Computed values

MoO2Br* → MoO2* + Br* on the Si-terminated (10-11) surface of hexagonal MoSi2 was studied in r2SCAN+rVV10//rev-vdW-DF2 (remark: the same calculation in rev-vdW-DF2 missed its lab check), where its activation energy from the adsorbed reactant equals 0.63 eV.
Within r2SCAN+rVV10//rev-vdW-DF2, Ti(HF)(NH)* formation from Ti(NH2)F* on N/Ti-terminated TiN(100) (remark: the same calculation in rev-vdW-DF2 missed its lab check; probably too high; only an estimate, as no saddle converged; a reactant or product has no intact minimum) is found to have an activation energy from the adsorbed reactant of 3.18 eV.
Within r2SCAN+rVV10, wurtzite AlN with Ti on 8.33% of the cation sites and C on 8.33% of the anion sites (stress-free, one quasi-random Al44Ti4C4N44 cell) is found to have a clamped static relative permittivity perpendicular to the c axis of 8.62 and an εzz (static, z ∥ c) at constant strain of 10.86.
Within a mean-field microkinetic model on rev-vdW-DF2 (worse than guessing on published processes), thermal ALD of PtSi on Si-terminated PtSi(011) (axes b < a < c) from Pt(CH3)3Cp, then SiHCl3, then H2 (doses: 10 Pa for 2 s then 100 Pa for 10 s then 100 Pa for 10 s, with 5 s purges) (remark: this model missed its lab check; the model has no sink for the precursor's carbon, so any that stays limits growth; saturation is unsure, as dense layers rebuild the surface; no growth of PtSi, with solid C favoured; that may be false, as this functional puts deposition too far uphill) is found to have a net areal density of Pt atoms added per cycle at 200 °C of 0.00 atoms/nm², a net areal density of Si atoms added per cycle at 200 °C of 0.00 atoms/nm², a net areal density of Pt atoms added per cycle at 300 °C of 0.00 atoms/nm² and a net areal density of Si atoms added per cycle at 300 °C of 0.00 atoms/nm².
the gas-phase dissociative ionization e⁻ + GeMe(SiH3) → GeMe⁺ + SiH3 + 2 e⁻ was studied in ωB97M-V//ωB97X-D3(BJ) (remark: not checked against measurements), where its thermochemical onset at 0 K equals 9.30 eV.
Within HSE06-D3(BJ)//r2SCAN+rVV10, MoCl5 adsorbed on a full inhibitor layer of trichloro(propyl)silane (bound by Si(nPr)Cl3 + H* → SiC3H7Cl2* + HCl; 2.7 per nm²) on a-Al2O3 with an OH site density of 7.2 sites/nm² (cell footprint 1.11 nm²) (remark: not checked against measurements; one patch of a glass that a learned potential made; the slab has a lower form) is found to have an E_ads of the molecule (negative = bound) of -1.05 eV.
L12 Ir3V was studied in RPBE (remark: not checked against measurements), where its Drude plasma frequency squared, (ħω_p,D)² equals 28.5 eV².
An In atom (bonded to 6 O; to 5 O without the defect; 2.60 Å from the defect) at an O vacancy holding two H (charge +2; as one H on metal and a hydroxyl; the missing O was bonded to 2 In and 1 Ga; nearest metals Ga at 1.9 Å, In at 2.0 Å, In at 2.3 Å, Ga at 3.3 Å and Zn at 3.6 Å) in amorphous InGaZnO4 (cooled at 3 K/ps) was studied in LAK on r2SCAN geometries (remark: such values missed their lab check, which had only other elements; a learned potential made the glass), where its QCC C_Q for In-115 equals 114 MHz.
Within DD-RSH-CAM, Mg_Si in 4H-SiC (lattice site of multiplicity 2 and Wyckoff letter a, bonded to 4 C, bond lengths averaging 1.88 Å) (remark: a lower state may be missing) is found to have an acceptor ionization energy (0/−) of 0.87 eV, a (0/−) charge transition level below the CBM of 2.46 eV, a (−/2−) charge transition level above the VBM of 1.37 eV and a (−/2−) charge transition level below the CBM of 1.96 eV.
Within transition-state theory on ωB97M-V//PBE0-D3(BJ), the gas-phase reaction SnH3(iPr) → SnH4 + propene (remark: not checked against measurements) is found to have a base-10 logarithm of the high-pressure limiting rate constant (in s⁻¹) at 200 °C of -25.0, a base-10 logarithm of the high-pressure limiting rate constant (in s⁻¹) at 300 °C of -18.3 and a base-10 logarithm of the high-pressure limiting rate constant (in s⁻¹) at 400 °C of -13.5.
rutile-phase TiO2 containing 1 Al in place of Ti and 1 F in place of O per 8 formula units (most stable configuration found, (101)-oriented film coherently strained on SnO2, P1 symmetry, axes of the ideal rutile cell, monodomain, 0 K, fixed strain) was studied in LDA (remark: the same calculation in r2SCAN+rVV10 missed its lab check; for one orientation of the dopants; the cell is polar, so this may be a frozen ferroelectric's response; undoped rutile TiO2 comes out much too soft), where its avg. static dielectric constant κ equals 72.0, its static k value in the film thickness direction equals 90.4, its a-axis static dielectric constant equals 57.5, its b-axis static k value equals 56.3 and its static dielectric constant along c equals 102.
Within r2SCAN+rVV10//rev-vdW-DF2, the reaction TiBr* + H* → Ti* + HBr* on Si-terminated TiSi(210) (axes b < c < a) (remark: the same calculation in rev-vdW-DF2 missed its lab check; no saddle, and the path may rise further) is found to have a top of the proposed energy profile, referenced to the individually adsorbed reactants of 2.58 eV.
lithium- and yttrium-codoped wurtzite ZnO, with 16.7% and 16.7% of cation sites occupied, respectively (cell and ions relaxed to zero stress, single Zn32Li8Y8O48 SQS cell) was studied in r2SCAN+rVV10 (remark: not checked against measurements), where its k_t² equals 14.0 %.
Within r2SCAN+rVV10, an inhibitor layer of isopropanol (bound by iPrOH → C3H7O* + ½ H2) on Ru(0001) (clean surface) (1.57 nm² surface unit cell, packing density 0.6 molecules/nm²) is found to have a mean d(O-Ru) of the bonds to the surface of 2.15 angstrom, a mean qB of the largest adsorbed fragment of each molecule of -0.49 e and a shift in the slab cell's dipole moment on inhibitor coverage, relative to the uninhibited surface (positive end towards vacuum counted as positive) of 0.44 e Å.
the aqueous cleavage of the Si-O bond of Si(OSiH3)3-OH (a cluster model of SiO2) by HF with H3PO4 (3 further explicit waters, etchant at 1 mol/L, its parts already together, associative path) was studied in PBE0-D3(BJ)/SMD//B3LYP-D4 (remark: this method missed its lab check; in ωB97M-V/SMD it lies below a neighboring minimum, so is no barrier from that side), where its ΔG‡(TS2, H transfer) measured from the separated reactants at 25 °C equals 39.8 kJ mol⁻¹ and its Gibbs energy ΔG of transition state 3 (involving 2 hydrogen transfers) at 25 °C referenced to the reactants at infinite separation equals 36.9 kJ mol⁻¹.
Within r2SCAN-D4//ωB97X-D3(BJ), the gas-phase dissociative ionization e⁻ + H2 → H⁺ + H + 2 e⁻ (parent molecule: hydrogen) is found to have a thermochemical onset at 0 K of 17.98 eV.
Within LAK on r2SCAN geometries, an O atom (bonded to 3 In at 2.09 to 2.25 Å) in amorphous-phase In2O3 (non-defective cell, melt-quench realization 1) (remark: such values missed their lab check; a learned potential made the glass) is found to have a ¹⁷O quadrupolar coupling constant C_Q of 4.64 MHz.
Within DD-PBE0, interstitial hydrogen in amorphous indium gallium zinc oxide (In:Ga:Zn = 2:2:1) (simulation cell of 168 atoms, sample ID 1) (remark: a learned potential made the glass; the activation energy is too high, to judge by measurements) is found to have a long-range migration enthalpy Em from the ground-state site, q = +1 of 1.41 eV.
Within rev-vdW-DF2//r2SCAN+rVV10, tetrakis(ethylmethylamido)hafnium adsorbed on a full inhibitor layer of pyridine (bound by pyridine → C5H4N* + ½ H2; 4.7 per nm²), less one molecule per cell, on bare W(110) (1.48 nm² cell) (remark: not checked against measurements) is found to have an E_ads of the molecule (negative = bound) of -0.94 eV.
gaseous [AlH3]2 was studied in PBE0-D3(BJ), where its dipole moment μ equals 0.00 D, its orbital energy of the HOMO equals -8.61 eV, its theoretical HOMO-LUMO energy gap equals 7.47 eV, its vibrational zero-point energy equals 113.9 kJ mol⁻¹, its S°(298 K) equals 276 J/(mol K) and its harmonic frequency of the strongest IR band equals 1468 1/cm.
Within r2SCAN-D4//ωB97X-D3(BJ), gaseous tBu (name: tert-butyl radical) (remark: not checked against measurements) is found to have a vertical IP of 7.17 eV.
MeOH adsorbed on bare α-quartz SiO2(0001), closed by siloxane bridges (associative (non-dissociative) adsorption at 0.70 nm⁻²) was studied in r2SCAN+rVV10, where its E_def,surf equals 0.00 eV, its deformation energy of the adsorbate equals 0.00 eV, its interaction energy of the strained adsorbate and surface in the distortion/interaction analysis equals -0.28 eV, its nonlocal dispersion contribution to the adsorption energy equals -0.13 eV, its ZPE change on adsorption equals 0.03 eV and its highest harmonic ν̃ of the adsorbate equals 3816 1/cm.
Within r2SCAN+rVV10, the reaction Sr-O + H2O → Sr-OH + H-O of one molecule with one Sr-O bond in amorphous SrTiO3 (at one 2.59 Å bond picked as typical, with the attacked Sr bonded to 7 O, and the leaving O to 1 Ti and 3 Sr at angles of 89°, 97° and 110° to the bond) (remark: a learned potential made the glass; other bonds change too; the attacked bond doesn't fully break) is found to have a zero-point energy correction to the transition-state energy relative to the free gas and the empty glass of 0.00 eV and a change in zero-point energy on reaction (from the free molecule and the empty glass) of 0.10 eV.
Within r2SCAN+rVV10, tetragonal Hf0.5Zr0.5O2 (P42/nmc) (-1% biaxial strain relative to the polar phase's (001) plane, lowest-energy orientation for this phase, one Hf16Zr16O64 SQS cell) (remark: not checked against measurements) is found to have a shortest pseudocubic lattice parameter of 4.989 angstrom, an intermediate-length cell edge in the pseudocubic setting of 5.084 angstrom and a largest pseudocubic lattice parameter of 5.198 angstrom.
the gas-phase reaction Sb(NHtBu)3 → Sb(NH2)(NHtBu)2 + Me2C=CH2 was studied in ωB97M(2)//PBE0-D3(BJ) (remark: not checked against measurements), where its single-step enthalpy barrier at 298 K equals 275.0 kJ mol⁻¹.
the reactant complex of the gas-phase oxidative addition RhCl(CO)2 + NH3 → RhH(NH2)Cl(CO)2 (singlet) was studied in ωB97X-D3(BJ), where its S − S(separated reactants) at 298 K and 1 bar equals -148.5 J/(mol K) and its total Hirshfeld charge of the reactant 1 fragment equals -0.23 e.
The reaction GeH4(g) → GeH3* + H* (dissociative adsorption) at the two atoms of one dimer (bare Ge and bare Ge) on adsorbate-free Ge-terminated Si(001) surface with 2×1 periodicity (cell cross-section 2.36 nm² parallel to the surface) was studied in r2SCAN+rVV10 (remark: this method missed its lab check on barriers), where its ΔE‡ (from the adsorbed state) equals 0.61 eV, its apparent barrier referenced to separated reactants equals 0.23 eV, its reverse reaction barrier equals 1.95 eV and its effective energy barrier (largest climb from any state to any later state on the path) equals 0.61 eV.
A C atom (bonded to H, 2 C and Pt) of intact adsorbed Pt(MeCp)Me3 on bare NiSi(010), in the setting Pnma, whose b is the shortest axis (coverage 0.89 per nm²) was studied in r2SCAN ΔSCF on r2SCAN+rVV10 geometries (remark: its lab check passed, but had no case like this; the thin slab distorts; the surface is metastable, as it has a lower form; partly dissociated, with a bond stretched by over 18%; at best metastable, as a reacted form is lower), where its EB(C 1s) (EF = 0, calibrated to one experimental line) equals 284.29 eV.
the gas-phase dissociative electron attachment e⁻ + GeMeF → GeMe + F⁻ was studied in PBE0-D3(BJ)//ωB97X-D3(BJ) (remark: not checked against measurements), where its thermochemical onset at 0 K equals 2.09 eV.
substitutional N on the O site in amorphous In-Zn-O (In:Zn = 1:5) (at an O site with original bond lengths of 1.90, 1.91 and 1.92 Å (Zn–O) and 2.30 Å (In–O)) was studied in HISS (remark: a learned potential made the glass; not checked against measurements, and a related check on crystals missed; a single hole may be bound too weakly; one site in one model; may include the glass's own relaxation), where its donor ionization energy (+/0) equals 1.26 eV, its (0/−) charge transition level below the CBM equals 1.34 eV, its (+/0) charge transition level above the VBM equals 1.66 eV and its acceptor ionization energy (0/−) equals 1.59 eV.
Pd_Al in θ-Al2Cu (No. 140) was studied in r²SCAN (remark: not checked against measurements), where its defect relaxation volume equals -2.6 Å^3, its dE_f/dε for biaxial strain in the (001) plane, tension positive equals -44 meV/% and its strain derivative of the defect formation energy under uniaxial tension along [100] equals -14 meV/%.
the gas-phase reaction ZrBr → Zr + Br was studied in PBE0-D3(BJ) (remark: spin-orbit coupling is treated only roughly; a ground state's spin is unsure), where its interatomic distance from zirconium to the bromine atom of the leaving ligand in the reactant equals 2.498 angstrom, its total Wiberg-Mayer bond order to the leaving ligand equals 1.08, its relaxed force constant of the bond that breaks equals 174 N/m, its Bader charge of the leaving ligand in the reactant equals -0.66 e and its electronic bond dissociation energy without fragment relaxation equals 438 kJ mol⁻¹.